Within r²SCAN, the (121) face of orthorhombic La₅Al₂ [#72] (remark: perhaps lowered by a distortion) is found to have an E_surf of 0.84 J/m².

The (100) surface of antiperovskite La3AlN [Pm-3m] was studied in r2SCAN+rVV10, where its E_surf equals 1.02 J/m².

The (221) face of orthorhombic V₂₀FeSi₄C₇ [#35] was studied in r²SCAN, where its E_surf equals 2.76 J/m².

Within r²SCAN, the (010) face of orthorhombic AgZn₂AlO₄ [#31] is found to have an E_surf of 0.94 J/m².

The (10-11) surface of B6As [R-3m] was studied in r²SCAN, where its E_surf equals 2.23 J/m².

The (110) face of monoclinic magnesium niobate [#14] was studied in r²SCAN, where its E_surf equals 0.86 J/m².

Within r²SCAN, the (11-1) face of triclinic Hf₇N₈ [#2] is found to have an E_surf of 1.82 J/m².

Within r²SCAN, the (010) face of monoclinic HfZr₅N₃ [#12] is found to have an E_surf of 1.84 J/m².